Calculated properties

| formula | space group | system | theory | remark | result | measured |
|---|---|---|---|---|---|---|
| Mn₃Ni₂O₈ | C2/m | substitutional Sb impurity at the Ni site (Sb_Ni), on 1 of 8 sublattice sites | DFT-HSE06 | doubtful: the run may have ended in a false, metastable or unconverged electronic or spin state | substitution energy 2.13 eV | - |
| CaPtAl2 | R3m | (11-20) surface, 10.8 Å film | DFT (LDA) | - | calculated band gap 0.00 eV | - |
| chalcopyrite ZnGeAs2 | I-42d | Na substituting for Zn, 1 in 8 | DFT-r2SCAN | - | calculated widest gap near the Fermi level 0.498 eV; calculated gap between filled and empty levels 0.000 eV | undoped ZnGeAs2 (chalcopyrite, I-42d): band gap = 1.15 eV (at Γ) |
| AsCdGeP | Cc | - | HSEsol | - | calculated band gap 0.94 eV | - |